We ran Boltzmann equation in the hybrid HSE06 on Sr₃(BO₃)₂ (R3̄c, No. 167) (temperature: 300) and found that its mean frequency-normalised phonon linewidth at 300 K from HSE06 Boltzmann transport is 8.57 %. We ran Boltzmann equation in the hybrid HSE06 on Y₂SiS (I4₁/amd, No. 141) (temperature: 300) and found that its mean frequency-normalised phonon linewidth at 300 K from HSE06 Boltzmann transport is 0.79 % and its proportion of lattice thermal conductivity due to interband phonon tunnelling at 300 K (Boltzmann transport, HSE06) is 1.32 %.